tetragonal HfNb₃Ru₂ in P4/mmm, no. 123
functional: HISS
calculated electronic band gap: 0.00 eV

tetragonal Li₄GaBr₅ in I4/m, no. 87
functional: r2SCAN meta-GGA
heat of formation: -1.54 eV atom⁻¹

CuZnAs in P63mc, +2.4% biaxial strain in the (11-20) plane
functional: r2SCAN+D4
electronic DOS in a window of about ±0.2 eV centered on the Fermi energy: 0.064 states/eV per atom

monoclinic BaAg₂SiTeS₂Se in Cm, no. 8
functional: r2SCAN meta-GGA
V/N: 26.2 Å³/atom